Computed values

CH3NC(CH3)NC adsorbed on Ru(0001) / rev-vdW-DF2 / nearest-neighbour C_ads–Ru_surf distance 2.00 Å / nearest-neighbour N_ads–Ru_surf distance 2.09 Å / longest intra-adsorbate C-N bond length 1.45 Å / C–C bond length in the adsorbate 1.50 Å